Computed values

Within ωB97M-V//ωB97X-D3(BJ), the gas-phase ion-pair formation e⁻ + WCl5(OMe2) → WCl4(OMe2)⁺ + Cl⁻ + e⁻ (remark: not checked against measurements) is found to have a thermodynamic threshold energy at 0 K of 6.63 eV.
the gas-phase dissociative ionization e⁻ + SiCpMe3 → SiCpMe2⁺ + CH3 + 2 e⁻ was studied in PBE0-D3(BJ)//ωB97X-D3(BJ) (remark: not checked against measurements), where its thermodynamic threshold energy at 0 K equals 9.23 eV.
Within PBE0-D3(BJ)//ωB97X-D3(BJ), the gas-phase dissociative electron attachment e⁻ + Nb(NtBu)H3 → NbH3⁻ + NtBu (remark: not checked against measurements; the double hybrid and the other functionals disagree) is found to have a thermodynamic threshold energy at 0 K of 4.39 eV.
the electron-induced loss of a singly charged fluorine cation from gas-phase SbFCl leaving neutral SbCl and 2 free electrons was studied in ωB97M-V//ωB97X-D3(BJ) (remark: not checked against measurements), where its thermodynamic threshold energy at 0 K equals 21.78 eV.
electron-impact ion-pair formation from gas-phase Os(OH)4 yielding Os(OH)3⁺ and OH⁻ was studied in B2GP-PLYP-D3(BJ)//ωB97X-D3(BJ) (remark: not checked against measurements; a ground state's spin is unsure), where its thermodynamic threshold energy at 0 K equals 9.21 eV.
the gas-phase ion-pair formation e⁻ + Ir(EtCp)(CO) → Ir(CO)⁺ + EtCp⁻ + e⁻ was studied in ωB97M-V//ωB97X-D3(BJ) (remark: not checked against measurements; a ground state's spin is unsure), where its thermodynamic threshold energy at 0 K equals 9.95 eV.
Within ωB97M-V//ωB97X-D3(BJ), the gas-phase dissociative electron attachment e⁻ + Ir(Me-amd)2 → Ir(Me-amd)⁻ (rearranged) + Me-amd (Me-amd: N,N'-dimethylacetamidinato) (remark: not checked against measurements; includes a large, rough spin-orbit shift) is found to have a thermodynamic threshold energy at 0 K of 4.17 eV.
the gas-phase DEA reaction RuHF + e⁻ → RuF + H⁻ was studied in PBE0-D3(BJ)//ωB97X-D3(BJ) (remark: not checked against measurements; a ground state's spin is unsure), where its thermodynamic threshold energy at 0 K equals 2.09 eV.
the gas-phase dissociative ionization e⁻ + BMeCl → BCl⁺ + CH3 + 2 e⁻ was studied in r2SCAN-D4//ωB97X-D3(BJ) (remark: not checked against measurements), where its thermodynamic threshold energy at 0 K equals 12.54 eV.
the NC4H8⁺ (rearranged structure) + SiH3⁻ ion-pair channel of electron collisions with SiH3(NC4H8) in the gas phase (ligand: pyrrolidino) was studied in B2GP-PLYP-D3(BJ)//ωB97X-D3(BJ) (remark: not checked against measurements), where its thermodynamic threshold energy at 0 K equals 7.71 eV.
the gas-phase dissociative electron attachment e⁻ + SiCpCl2 → SiCpCl⁻ (rearranged) + Cl was studied in ωB97M-V//ωB97X-D3(BJ) (remark: not checked against measurements), where its thermodynamic threshold energy at 0 K equals 2.02 eV.
the gas-phase dissociative electron attachment e⁻ + CHF2Cl → CF2Cl + H⁻ was studied in B2GP-PLYP-D3(BJ)//ωB97X-D3(BJ) (remark: not checked against measurements), where its thermodynamic threshold energy at 0 K equals 3.70 eV.
the Br-loss channel forming TiBr⁻ in DEA to gaseous TiBr2 was studied in r2SCAN-D4//ωB97X-D3(BJ) (remark: not checked against measurements), where its thermodynamic threshold energy at 0 K equals 3.43 eV.
Within r2SCAN-D4//ωB97X-D3(BJ), the gas-phase dissociative ionization e⁻ + Hdmap → (CH3)2NCH2C(CH3)OH⁺ (rearranged) + H + 2 e⁻ (parent molecule: 1-dimethylamino-2-propanol) is found to have a thermodynamic threshold energy at 0 K of 8.66 eV.
the gas-phase dissociative electron attachment e⁻ + GeEt2 → GeEt + C2H5⁻ was studied in ωB97M-V//ωB97X-D3(BJ) (remark: not checked against measurements), where its thermodynamic threshold energy at 0 K equals 2.78 eV.
the gas-phase dissociative electron attachment e⁻ + HfCp(OH) → HfCp⁻ + OH was studied in CCSD(T)//ωB97X-D3(BJ) (remark: not checked against measurements; spin-contaminated), where its thermodynamic threshold energy at 0 K equals 5.25 eV.
Within ωB97M-V//ωB97X-D3(BJ), the gas-phase dissociative ionization e⁻ + Mg(NEtMe)(OH) → Mg(OH)⁺ + NEtMe + 2 e⁻ (remark: not checked against measurements) is found to have a thermodynamic threshold energy at 0 K of 10.29 eV.
Within B2GP-PLYP-D3(BJ)//ωB97X-D3(BJ), the gas-phase dissociative ionization e⁻ + GaBr3(PMe3) → GaBr2(PMe3) + Br⁺ + 2 e⁻ (remark: not checked against measurements) is found to have a thermodynamic threshold energy at 0 K of 15.58 eV.
Within ωB97M-V//ωB97X-D3(BJ), the gas-phase ion-pair formation e⁻ + Zn(NEt2) → Zn⁺ + NEt2⁻ + e⁻ (remark: not checked against measurements) is found to have a thermodynamic threshold energy at 0 K of 9.16 eV.
the gas-phase dissociative ionization e⁻ + As(NMe2)2 → As(NMe2)⁺ + NMe2 + 2 e⁻ was studied in B2GP-PLYP-D3(BJ)//ωB97X-D3(BJ) (remark: not checked against measurements; spin-contaminated), where its thermodynamic threshold energy at 0 K equals 9.18 eV.
Within CCSD(T)//ωB97X-D3(BJ), the gas-phase dissociative ionization e⁻ + MgCl(NMe2) → MgCl + NMe2⁺ + 2 e⁻ (remark: not checked against measurements; a ground state's spin is unsure; the ion is taken intact, though it has a lower isomer) is found to have a thermodynamic threshold energy at 0 K of 11.88 eV.
Within ωB97M-V//ωB97X-D3(BJ), the gas-phase dissociative ionization e⁻ + ScCl2(SMe) → ScCl(SMe)⁺ + Cl + 2 e⁻ (remark: not checked against measurements) is found to have a thermodynamic threshold energy at 0 K of 11.75 eV.
Within B2GP-PLYP-D3(BJ)//ωB97X-D3(BJ), the gas-phase dissociative ionization e⁻ + GeMe2(tBu) → GeMe2⁺ + tBu + 2 e⁻ (remark: not checked against measurements) is found to have a thermodynamic threshold energy at 0 K of 9.57 eV.
the gas-phase dissociative electron attachment e⁻ + SbOF3 → SbF3⁻ + O was studied in ωB97M-V//ωB97X-D3(BJ) (remark: not checked against measurements; unsure, as CCSD(T) disagrees), where its thermodynamic threshold energy at 0 K equals 0.75 eV.
the H-loss channel forming Si(OH)⁻ in DEA to gaseous SiH(OH) was studied in PBE0-D3(BJ)//ωB97X-D3(BJ) (remark: not checked against measurements), where its thermodynamic threshold energy at 0 K equals 2.47 eV.
the appearance of Pd⁺ from gas-phase PdCl under electron impact (co-products: Cl + 2 e⁻) was studied in ωB97M-V//ωB97X-D3(BJ) (remark: not checked against measurements; includes a large, rough spin-orbit shift), where its thermodynamic threshold energy at 0 K equals 11.09 eV.
Within PBE0-D3(BJ)//ωB97X-D3(BJ), the gas-phase dissociative ionization e⁻ + AlMe2(iPr) → AlMe2 + iPr⁺ + 2 e⁻ (remark: not checked against measurements) is found to have a thermodynamic threshold energy at 0 K of 10.23 eV.
the gas-phase ion-pair formation e⁻ + ZrF(NMe2) → ZrF⁺ + NMe2⁻ + e⁻ was studied in r2SCAN-D4//ωB97X-D3(BJ) (remark: not checked against measurements; a ground state's spin is unsure), where its thermodynamic threshold energy at 0 K equals 10.09 eV.
the gas-phase DEA reaction CaF2 + e⁻ → CaF + F⁻ was studied in PBE0-D3(BJ)//ωB97X-D3(BJ) (remark: not checked against measurements), where its thermodynamic threshold energy at 0 K equals 2.60 eV.
the gas-phase DEA reaction ReOF2 + e⁻ → ReF2 + O⁻ was studied in r2SCAN-D4//ωB97X-D3(BJ) (remark: not checked against measurements), where its thermodynamic threshold energy at 0 K equals 5.59 eV.
Within CCSD(T)//ωB97X-D3(BJ), the reaction WOCl3(g) + e⁻ → WCl3⁺(g) + O⁻(g) + e⁻ (remark: not checked against measurements; some of this molecule's thresholds have a large triples correction; a ground state's spin is unsure) is found to have a thermodynamic threshold energy at 0 K of 13.92 eV.
Within ωB97M-V//ωB97X-D3(BJ), the gas-phase dissociative ionization e⁻ + CuCl(PMe3) → Cu(PMe3)⁺ + Cl + 2 e⁻ (remark: not checked against measurements) is found to have a thermodynamic threshold energy at 0 K of 10.22 eV.